Computed values

According to PBEsol ΔSCF on r2SCAN+rVV10 geometries, an N atom (in Cl2H3HfN2; bonded to H, N and Hf; accepting an H bond from O) of the adsorbed product of the step O-HfCl3* + N2H4 → O-HfCl2(NHNH2)* + HCl (earlier: HfCl4 binds at O-H and loses Cl as HCl) on α-cristobalite SiO2 (101) with silanol number αOH = 4.9 nm⁻² (single silanols) (adsorbed at an areal density of 0.61/nm²) (remark: not checked against measurements; the product may have lower forms) has a N 1s CLS vs. the N site with 2 H and one N as bonded neighbors in gas-phase N2H4 of -1.27 eV.